Calculated properties

hexagonal InGaSSe (P6̄m2) was studied in PET-MAD-S 1.6+D3(BJ) (machine-learned potential) (remark: without LO-TO splitting), where its highest zone-center phonon frequency equals 327 cm-1.
trigonal SbBN₂ (P3̄m1) was studied in HSE06@PBE, where its calculated band gap equals 2.36 eV.
Within SevenNet-l3i5 (machine-learned potential), cubic Cd₄Te₃Se (P4̄3m) is found to have a volume of 34.8 Å³/atom.
monoclinic Pt₃IrSi₄ (Pm) (+3% equibiaxial strain in (001), other strain components zero) was studied in PBE, where its calculated band gap equals 0.00 eV.